PBEsol on HSE06 geometries predicts that a Zr_Al-H_i pair in AlN (charge -1, spin 1/2, about Cs symmetry, nucleus: Al with 4 N at 1.81 to 1.90 Å, 3.23 Å from the atom with the most spin, mean of 2 alike) (remark: the sign means little, as η is near 1) has a ²⁷Al quadrupolar coupling constant of 3.57 MHz.
r2SCAN on HSE06 geometries predicts that F on O's site next to N on O's site in alpha-Al2O3 (space group R-3c) (charge +1, spin 1/2, about C1 symmetry, nucleus: Al with 5 O at 1.82 to 2.03 Å and 1 N at 2.10 Å, 2.1 Å from the atom with the most spin) has a ²⁷Al quadrupolar coupling constant of 3.36 MHz and a net unpaired spin inside the atomic Voronoi polyhedron of 0.017 electrons.